Formula  Method  Remark  Result
SrCO3(101) [Pnma]/HfZrO4(001) [P-1] [baddeleyite (001)] heterojunction, fit 2  r2SCAN+rVV10 with HSE06 band edges  -  valence-band offset (SrCO3 minus HfZrO4) -0.105 eV; conduction-band offset (SrCO3 minus HfZrO4) 0.929 eV
Nd2O2S(01-11) [P-3m1]/Ge(100) [Fd-3m] heterojunction, fit 2  r2SCAN+rVV10 with HSE06 band edges  4f levels left out  valence-band offset (Nd2O2S minus Ge) -3.02 eV; conduction-band offset (Nd2O2S minus Ge) 0.204 eV
P(010) [Cmce]/CaO(100) [Fm-3m] heterojunction  r2SCAN+rVV10 with HSE06 band edges  -  valence-band offset (P minus CaO) 1.01 eV; conduction-band offset (P minus CaO) -3.91 eV
Bi2MgO6(110) [P42/mnm]/BaSnO3(110) [Pm-3m] heterojunction  r2SCAN+rVV10 with HSE06 band edges  -  valence-band offset (Bi2MgO6 minus BaSnO3) -0.192 eV; conduction-band offset (Bi2MgO6 minus BaSnO3) -1.71 eV
F-43m SiGe(110) on P63/mmc CuAlO2(10-10)  r2SCAN+rVV10 with HSE06 band edges  -  valence-band offset (SiGe minus CuAlO2) 1.75 eV; conduction-band offset (SiGe minus CuAlO2) -0.746 eV
BaH2(001) [Pnma]/SnO2(110) [P42/mnm] heterojunction  r2SCAN+rVV10 with HSE06 band edges  -  valence-band offset (BaH2 minus SnO2) 1.54 eV; conduction-band offset (BaH2 minus SnO2) 2.57 eV
MoO3(100) [Pnma]/NaCl(110) [Fm-3m] heterojunction  r2SCAN+rVV10 with HSE06 band edges  -  valence-band offset (MoO3 minus NaCl) -1.83 eV; conduction-band offset (MoO3 minus NaCl) -5.31 eV
YFeO3(001) [Pnma]/CeO2(110) [Fm-3m] heterojunction, fit 2  r2SCAN+rVV10 with HSE06 band edges  -  valence-band offset (YFeO3 minus CeO2) 1.04 eV; conduction-band offset (YFeO3 minus CeO2) 1.19 eV